Calculated properties

Q: What does r2SCAN give for the (10-10) surface of NbMn2 (P63/mmc)?
A: The work function φ is 4.0 eV.

Q: What does r2SCAN+rVV10 give for the orthorhombic La2Cu2Al (112) surface (No. 71)?
A: The work function φ is 3.3 eV.

Q: What does r2SCAN give for the (10-13) surface of Na2Ag4In3 (P-3m1)?
A: The work function φ is 3.5 eV.

Task: estimate the r2SCAN result for the orthorhombic Sc2Nb3Si3 (001) surface (No. 63).
Answer: work function φ 3.4 eV

Q: What does r2SCAN give for the monoclinic Ag8Zn2Ga (112) surface (No. 12)?
A: The work function φ is 4.6 eV.

Task: estimate the r2SCAN result for the rhombohedral Y3Pd4 (3-2-12) surface (No. 148).
Answer: work function φ 3.4 eV

Q: What does r2SCAN give for the (110) surface of NbCuSi (P4/nmm)?
A: The work function φ is 4.5 eV.

Task: estimate the r2SCAN result for the tetragonal CeB4 (201) surface (No. 127).
Answer: work function φ 3.3 eV

Q: What does r2SCAN give for the rhombohedral Zr4O (11-26) surface (No. 148)?
A: The work function φ is 3.7 eV.

Task: estimate the r2SCAN+rVV10 result for the orthorhombic SrTh2As3 (103) surface (No. 71).
Answer: work function φ 3.0 eV

Task: estimate the r2SCAN result for the hexagonal Ti3V2Si3 (10-12) surface (No. 193).
Answer: work function φ 4.2 eV

Q: What does r2SCAN give for the tetragonal NiPt4 (121) surface (No. 87)?
A: The work function φ is 5.5 eV.

Task: estimate the r2SCAN result for the (001) surface of Hf3TiN2 (C2/m).
Answer: work function φ 3.8 eV

Q: What does r2SCAN give for the (100) surface of Sc6TeSe3 (P21/m)?
A: The work function φ is 3.5 eV.

Q: What does r2SCAN give for the orthorhombic Lu7Ru2S2 (010) surface (No. 44)?
A: The work function φ is 3.3 eV.

Q: What does r2SCAN give for the D019 Co3Pt (10-10) surface?
A: The work function φ is 5.0 eV.

Q: What does r2SCAN give for the (01-18) surface of Nb6Zn7 (R-3m)?
A: The work function φ is 4.3 eV.

Task: estimate the r2SCAN result for the tetragonal CuGeAs2 (110) surface (No. 122).
Answer: work function φ 5.1 eV

Q: What does r2SCAN give for the (10-10) surface of beta-V2N (P-31m)?
A: The work function φ is 3.4 eV.

Q: What does r2SCAN give for the tetragonal RuAl4 (210) surface (No. 114)?
A: The work function φ is 4.3 eV.

Q: What does r2SCAN+rVV10 give for the monoclinic Pt5B2 (310) surface (No. 15)?
A: The work function φ is 5.5 eV.

Task: estimate the r2SCAN result for the (010) surface of MoCr2C (Cmcm) (no spin).
Answer: work function φ 4.7 eV

Q: What does r2SCAN give for the orthorhombic TiCu3Zn (100) surface (No. 63)?
A: The work function φ is 4.5 eV.

Task: estimate the r2SCAN result for the (100) surface of VFeSb (F-43m).
Answer: work function φ 3.6 eV

Q: What does r2SCAN give for the (110) surface of Ni2MnGa (Fm-3m)?
A: The work function φ is 4.7 eV.

Task: estimate the r2SCAN result for the orthorhombic HfZnAl (311) surface (No. 65).
Answer: work function φ 4.4 eV

Task: estimate the PBEsol result for the (102) surface of YPd2Si2 (I4/mmm).
Answer: work function φ 4.0 eV

Q: What does r2SCAN give for the monoclinic Sr2Rh2Si (100) surface (No. 15)?
A: The work function φ is 2.7 eV.

Q: What does r2SCAN give for the (11-20) surface of ZrNb3N4 (P-6m2)?
A: The work function φ is 4.5 eV.

Task: estimate the r2SCAN result for the tetragonal CeCuAsH (102) surface (No. 129).
Answer: work function φ 3.3 eV

Task: estimate the LDA result for the B2 ZrPd (211) surface.
Answer: work function φ 3.8 eV

Task: estimate the r2SCAN result for the inverse Heusler Fe2CoGa (110) surface.
Answer: work function φ 4.7 eV